Calculated properties

- substitutional Si at the C site near the interface between SiO2 and the polar faces of 4H-SiC, 6.4 Å beneath the SiO2-covered (0001) Si face of 4H-SiC, interface 1, site coordinated to 4 Si: HISS (remark: one site in one model; shallow levels aren't counted) q(EF = E_VBM), 4H-SiC 1 e, most stable charge state when EF lies at the CBM of 4H-SiC 0.00 e